First-principles data

[harmonic transition-state theory on RPBE//rev-vdW-DF2] reaction Ru(Me-amd)2(CO)2* → Ru(Me-amd)2(CO)* + CO* on Al-terminated RuAl(100) precovered with 1.9 CH3CH(CH2)CH3 per nm², 1.61 nm² cell, Me-amd: N,N'-dimethylacetamidinate (remark: the saddle has no imaginary mode on a rigid slab; DFT didn't follow the whole path; may be too fast, as any rise to the separated fragments isn't counted): log10 of the reactive sticking probability at 300 °C, assuming no blocking by the layer = -20.3
[r2SCAN+rVV10] Mg/Hf co-substituted wurtzite AlN with cation-site fractions of 8.33% Mg and 8.33% Hf, (0001) film, -3% biaxial strain, Al₄₀Mg₄Hf₄N₄₈ SQS cell, homogeneous polarization switching via the h-BN-like structure (remark: not checked against measurements): energy barrier for polarization reversal = 562.4 meV per formula unit, energy of the switched state referenced to the as-built state, dopants staying on the same sites = 6.8 meV per formula unit, Ps = ΔP/2 along the c axis = 140.8 μC/cm²
[HSE06 on r2SCAN geometries] amorphous In-Ga-Zn oxide (In:Ga:Zn = 1:1:2), Zn atom (bonded to 4 O at 1.91 to 2.05 Å), defect-free, quenched sample 8 (remark: such values missed their lab check; a learned potential made the glass): ⁶⁷Zn NMR quadrupolar coupling parameter C_Q = -22.8 MHz
[HSE06 (partly with r2SCAN force constants) + T-matrix and Boltzmann transport] β-Si₃N₄, interstitial Au atom, +1 charge state, 1 × 10²⁰ defects per cm³, excluding scattering by free carriers, isotropic average (remark: the same calculation in r2SCAN missed its lab check on dopants that give free carriers; the defect's scattering is probably a little low; this method makes the pure crystal's conductivity far too high): excess thermal resistivity at 300 K = 3.6 m K/kW
[HSE] monoclinic ZrO₂ (space group P2₁/c, no. 14), vacancy–Ta defect pair (V_O–Ta_Zr), ground-state structure at each charge state q (remark: not checked against measurements): lowest principal value of the force dipole tensor at defect charge q = +1, Fermi level at the top of the valence band (positive when it dilates the crystal) = -8.1 eV, elastic dipole P_mid (intermediate eigenvalue, positive for outward expansion of the crystal), charge +1, EF = VBM = -6.1 eV, largest principal value of the elastic dipole tensor in charge state +1 with the Fermi level at the VBM (positive for lattice expansion) = -3.3 eV
[r2SCAN on r2SCAN+rVV10 geometries] OH-terminated α-cristobalite SiO₂(101) bearing 4.9 single Si–OH groups per square nanometer, surface O atom (bonded to Si, and to Ir of the adsorbate; 0.4 Å below the adsorbate-free surface's top heavy atom) beside the adsorbed product of the step O-H* + Ir(MeCp)(chd) → O-Ir(chd)* + MeCpH (chd = 1,3-cyclohexadiene), adsorption density 0.61 nm⁻² (remark: the product may have lower forms): Q_Bader of O (ground state) = -1.37 e, net Bader charge of the core-ionized oxygen atom, core-hole charge included = -0.82 e
[PW6B95-D3(BJ)//ωB97X-D3(BJ)] vapor-phase GeH₂ insertion into a bond of MoOCl₄ producing MoO(GeH₂Cl)Cl₃ (remark: the same calculation in ωB97M-V missed its lab check on transition metals' reaction enthalpies): ΔH of reaction at 298 K = -214.9 kJ mol⁻¹
[ωB97M-V/SMD//B3LYP-D4] reaction of SiF₃(SbH₂) with H₂O₂ in water to give SiF₃(OSbH₂) and H₂O, in pure water, 1 M undissociated molecules, continuum solvation only (remark: checked against only a few measurements): ΔG_rxn at 25 °C = -432.7 kJ mol⁻¹, Eel(products) − Eel(reactants) = -448.2 kJ mol⁻¹
[ωB97M-V/C-PCM//B3LYP-D4] breaking of the Al-O bond in a cluster model of Al₂O₃, AlCl₂(H₂O)-OAl(OH)₂(H₂O), on reaction with OH⁻ in the aqueous phase, hydrolysis reaction, 3 additional explicit waters, etchant concentration 1 mol/L (remark: this method missed its lab check; the change with temperature is unreliable; the metal has fewer neighbors than in many solids, so may react far more easily than its film; the metal may hold too few waters; ωB97M-V's barriers on metals are below measured ones; forms with a further bridge, which can be much lower, were left out): common logarithm of the transition-state theory (TST) rate per bond per second in 1 molar etchant at 80 °C = 7.3
[HSE06-D3//r2SCAN+rVV10] Sn(NMe2)4 adsorbed on Si(100)-(2×1), with one F on each dimer atom, coverage 0.85 per nm², reacted: split into SnC6H18N3F (with F from the surface, unbound) and C2H6N (on Si), 1 Sn-N bond opened (remark: not checked against measurements; other products may be lower): reactive adsorption energy relative to the gas-phase molecule (negative = exothermic) = -1.35 eV
[r²SCAN] amorphous In-Ga oxide (In:Ga = 2:1), O atom (bonded to 3 In and 1 Ga; 2.90 Å from the defect) at an O vacancy holding one H (charge +1; as H on metal; the missing O was bonded to 2 In and 1 Ga; nearest metals Ga at 1.9 Å, In at 2.1 Å, In at 2.7 Å, In at 3.3 Å and In at 3.5 Å) (remark: not checked against measurements; a learned potential made the glass; without the cell's charged background, about 0.2 eV higher per unit of positive charge; with the core hole its sign may differ): O 1s XPS binding energy shift (initial-state approximation) referenced to the mean of all O sites in the defect-free film = 0.30 eV, initial-state chemical shift of the O 1s XPS binding energy from the same atom's defect-free value = 0.13 eV
[r2SCAN+rVV10] clean W(110), surface W atom (bonded to 10 W, and to N of the adsorbate; 0.1 Å above the adsorbate-free surface's top heavy atom) beside intact adsorbed NEt3, adsorption density 0.88 nm⁻²: shortest W–W bond = 2.74 Å, longest W–W bond = 3.20 Å, W(surface)-N(adsorbate) bond distance = 2.49 Å
[RPBE//rev-vdW-DF2] reaction Ru(dmbd)* → Ru(CH3C(CH)C(CH2)CH3)* + H* on Ru/Si-terminated CsCl-type RuSi(110) precovered with 14.4 Si per nm², 0.97 nm² cell, dmbd: 2,3-dimethylbutadiene (remark: this method puts whole depositions too far uphill; the surface itself rearranges; an adsorbed state may be short-lived): reaction energy relative to isolated adsorbed species, without coadsorbate interactions = 0.50 eV
[r2SCAN+rVV10] H-covered Ge(110) with one adatom bound to each topmost Ge, etch step H(g) → H (on the site's own Ge), with the surface's Ge-Ge parted (the first reaction of H• near the Ge-Ge chain bond of (*Ge)(*GeH)2GeH), simulation cell of 1.36 nm²: μ⊥(products adsorbed) − μ⊥(initial surface) per cell, positive toward the vacuum = -0.05 e Å
[LAK on r2SCAN geometries] amorphous In-Ga-Zn-O (In:Ga:Zn = 3:1:1), In atom (bonded to 6 O; to 5 O without the defect; 2.64 Å from the defect) at interstitial H (charge +1; as a hydroxyl; nearest metals Zn at 2.3 Å, In at 2.6 Å, In at 2.6 Å, In at 2.6 Å and In at 3.0 Å) (remark: such values missed their lab check, which had only other elements; a learned potential made the glass; the structure isn't a minimum in HSE06; includes a lasting rearrangement of the glass): ¹¹⁵In NMR quadrupolar coupling parameter C_Q = -123 MHz
[HSE06-D3(BJ)//r2SCAN+rVV10] otherwise bare β2(2×4)-reconstructed InAs(001) surface, reaction AsH2C(CH3)3(g) + CH3* → AsHC(CH3)3* + CH4(g) (exchange with a surface group; the molecule's H atom bonds to the surface group's C atom, and the rest of the molecule stays on the surface) at a surface In atom at the trench's edge, with an H-terminated As neighbour, 2.96 nm² supercell (remark: not checked against measurements): precursor-state adsorption energy before reaction (negative = bound) = -1.23 eV, E(separated products) − E(separated reactants) = -0.91 eV, reaction energy excluding product desorption (separated reactants to adsorbed products) = -1.21 eV, desorption energy of the gaseous product = 0.30 eV
[TASK on r2SCAN geometries] Mo-doped Zn₂SnO₄ (P₄₁₂₂), 25% Mo_Sn, 3.1×10²¹ cm⁻³, neutral dopants in a periodic supercell, undoped r2SCAN lattice parameters, without SOC (remark: not checked against measurements; other states lie between the host-like edges): computed doped-minus-undoped band gap difference using the host-like band edges = 0.343 eV
[r2SCAN+rVV10] (0001̄) face of 4H-SiC with one H on each top C atom, after adsorbing 4.1 HCl units per nm², surface area of 0.98 nm² per cell (remark: a rebuilt layer, which a real surface needn't reach; from a provisional projection; on the hexagonally stacked one of this polytype's two terraces): ⟨ICOHP⟩ of Cl–Si bonds, added Cl bound to 1 Si = -7.25 eV, ICOBI_avg (Cl–Si) for added Cl with 1 Cl–Si bonds = 0.86
[HSE06 ΔSCF on r2SCAN geometries] amorphous In-Ga-Zn-O (In:Ga:Zn = 2:1:1), Zn atom (with a share of the trapped electrons; neighbours O at 1.93, 1.94 and 2.04 Å; nearest metal Zn at 2.83 Å; 1.55 Å from the defect) at an O vacancy (charge 0; the missing O was bonded to 3 In and 1 Zn; nearest metals Zn at 1.5 Å, In at 2.1 Å, In at 2.1 Å, In at 2.6 Å and In at 3.5 Å) (remark: not checked against measurements; a learned potential made the glass; it may ionize in a larger cell): Zn 2p core-level shift (CLS) from the mean Zn binding energy in the pristine film = -0.42 eV
[HSE] α-As₂Te₃ (space group C2/m, no. 12), Cd on the As site, 4i site, CN = 6 (Te), mean d = 2.87 Å (remark: a charge may not be stable; a further charge may be stable; this method missed its lab check): highest thermodynamically stable charge state = 1 e, lower limit of the stable charge states = -1 e
[RPBE] Ga diffusion along the (10-12)[1-210] symmetric tilt grain boundary in hcp Ru (remark: the same calculation in r2SCAN missed its lab check): [12̄10] diffusion activation energy, migration plus any defect formation = 3.25 eV, [101̄1̄] diffusion activation energy, migration plus any defect formation = 3.64 eV
[ωB97X-D3(BJ)] post-reaction complex for the gas-phase ligand metathesis Al(CH₃)₂Cl + SiH₂I₂ → Al(CH₃)ClI + SiH₂ICH₃, singlet spin state: S − S(separated reactants) at 298 K and 1 bar = -172.5 J/(mol K), d(Al–I) of the additional bond between the reactants = 2.76 Å, Mayer bond order of the extra aluminum–iodine bond connecting the two reactant fragments = 0.46, total Hirshfeld charge of the reactant 1 fragment = -0.10 e
[HSE] HfO₂/SiO₂ on a (001)-oriented silicon substrate, Hf atom (bonded to 5 O at 1.98 to 2.29 Å; 2.1 Å from the defect's centre; 1.2 Å into the amorphous HfO2 from the SiO2/HfO2 interface nearest the channel's upper face) at an O vacancy (charge 0; 2.7 Å into the amorphous HfO2 from the SiO2/HfO2 interface nearest the channel's upper face) in a stack (remark: one small model of the interface): IAO partial charge on Hf in the ground state = 1.37 e
[TASK on r2SCAN geometries] ZnSe (F-43m) with a substitutional phosphorus concentration of 1.4×10²¹ cm⁻³ (6.25% of the selenium sublattice), neutral dopants in a periodic supercell, undoped r2SCAN lattice parameters, without SOC (remark: the same calculation in HSE06 missed its lab check): increase in the optical gap ΔEg,opt (undoped host, rigid bands, equal hole density) = 0.425 eV, optical m* (undoped host, RBA, same hole density p) = 0.716 m_e, unscreened intraband plasma energy ħω_p of the dopant-free host with the Fermi level rigidly shifted to the same hole density = 1.63 eV